First-principles data

Calculations on SrPt3B [P4mm] with DFT-r2SCAN yield a V/N of 16.5 Å³/atom.
Calculations on rhombohedral In2CoNiSb2 [R3m] with PBEsol+DMFT yield a maximum long-time d-shell magnetic moment in the paramagnetic phase of 0.120 μ_B, a max. d-shell μ_inst of 1.353 μ_B and a ratio of the quasiparticle effective mass to the band mass of 1.236.
Calculations on hexagonal TiW2AlC2 [P63/mmc] with DFT-r2SCAN yield a lattice constant a of 2.982 Å, a lattice parameter c of 18.86 Å, a crystallographic density D_x of 10.67 g/cm^3, a nearest-neighbor distance averaged over all atoms of 2.237 Å, a minimum first-shell distance around Ti of 2.148 Å and a d_max from Ti to its first coordination shell of 2.148 Å.
Calculations on hexagonal Na3LiGa4C4 [P-6m2] with DFT-HSE06 yield a crystallographic density D_x of 3.771 g/cm^3, a nearest-neighbor distance averaged over all atoms of 2.292 Å, a lattice constant a of 6.824 Å, a lattice parameter c of 4.398 Å and an average distance from the Ga site to its 3 nearest neighbors of 1.970 Å.